{"formula": "InP", "sg": "I-4m2, #119", "case": "V_In^{×}, +2% biaxial strain in the (001) plane, 32-atom supercell", "experiment": "undoped InP (phase not stated): band gap = 1.4 eV (77 K, optical)", "xc": "DFT (PBE)", "calculated widest gap near the Fermi level [eV]": 0.513, "calculated gap between filled and empty levels [eV]": 0.000}
{"formula": "rhombohedral CrBr3", "case": "2D form, 1-layer slab", "xc": "rev-vdW-DF2", "electron affinity [eV]": 4.85}
{"formula": "NbN", "case": "thin film exposing the (10-10) face, around 10 angstroms thick, outermost niobium swapped out for tantalum", "xc": "DFT (PBEsol)", "mean distance to the nearest neighbour [Å]": 2.146, "height between the outermost atoms [Å]": 8.992, "distance from a replaced site to the nearest atom of the rest of the film [Å]": 2.104}
{"formula": "InAlPAs", "sg": "R3m, #160", "case": "(11-20) slab, 8.1 Å slab", "xc": "HSE06 hybrid DFT", "calculated band gap [eV]": 1.94}
{"formula": "ReCrO6", "sg": "P4/mmm, #123", "xc": "r2SCAN meta-GGA", "remark": "doubtful", "density of states within about 0.4 eV of the Fermi level [states/eV per atom]": 0.274}
{"formula": "GaAl4Sb5", "sg": "Imm2, #44", "case": "(100) slab, 4.4 Å slab", "xc": "DFT (PBEsol)", "electron affinity [eV]": 3.79}
{"formula": "Cd2ZnTe3", "sg": "P3m1, #156", "case": "(11-20) slab, 9.1 Å slab", "xc": "HSE06@PBE", "calculated smallest direct gap [eV]": 2.122}
{"formula": "LuAlGa2O6", "sg": "Cm, #8", "xc": "DFT (PBE)", "formation energy [eV/atom]": -2.55}
{"formula": "Pt3Te2Se2S2", "sg": "P1, #1", "xc": "DFT (PBE)", "remark": "doubtful: it includes the strain energy of another functional's geometry", "energy of mixing from Pt3Se4S2 and Pt3Te4S2 in the R3 structure [meV/atom]": 7.266}
{"formula": "CdZn3O4", "sg": "Pm, #6", "case": "Al_Zn (site 2 of 3), at a (001) biaxial strain of -1.5% (ordered structure's axes), site fraction 1/12", "xc": "DFT (PBE)", "lattice constant a [Å]": 5.370, "lattice constant b [Å]": 3.305, "lattice constant c [Å]": 5.943, "mean distance from the doped site to its 4 nearest neighbours [Å]": 1.803, "change in volume per atom [%]": -0.173}
{"formula": "Si2CGe", "sg": "Pmn21", "case": "(100) surface, 5.1 Å film", "xc": "DFT (PBEsol)", "density of states within about 0.2 eV of the Fermi level [states/eV per atom]": 0.445}
{"formula": "delafossite PdCoO2", "sg": "R-3m", "case": "Sb substituting for Co, 1 in 7", "xc": "DFT (PBE)", "remark": "doubtful", "substitution energy [eV]": 1.12}